Computed values

PBEsol predicts that a P atom occupying a Te lattice site (site 5 of 5) in In3GaGeTe5 in C2 (1/15 substitution) has an energy of substitution of 0.5 eV.

MACE-MPA-0 (machine-learned potential) predicts that Ge substituting for Sb (site 1 of 4) in Ga3AlSb4 in P3m1 (1 in 16) has an energy of substitution of 0.5 eV.

PBEsol gives Te substituting for S (site 2 of 6) in Mg2Pb3SnS6 in P3m1 (1 in 18) (remark: doubtful: it includes the strain energy of another functional's geometry) an energy of substitution of 1.1 eV.

PBE+D3(BJ) gives a P atom occupying a Se lattice site in BiSbSeTe2 in R3m (1/7 substitution) an energy of substitution of 1.4 eV.

PBEsol predicts that a Ti atom occupying a Sc lattice site in ScAu2 in I4/mmm (1/9 substitution) has an energy of substitution of 1.1 eV.

r2SCAN predicts that a Pb atom occupying an In lattice site in InNa3O2 in Pmmm (1/4 substitution) has an energy of substitution of -0.1 eV.

revPBE predicts that Sb substituting for Bi (next to 2 La, 7 Li and 1 Y) in Li6LaYBi4 in P2/m (1 in 8) (remark: doubtful: it includes the strain energy of another functional's geometry) has an energy of substitution of -0.4 eV.

PBE predicts that a Cu atom occupying an Au lattice site (2-fold site) in Au2P3 in C2/m (1/12 substitution) has an energy of substitution of 0.2 eV.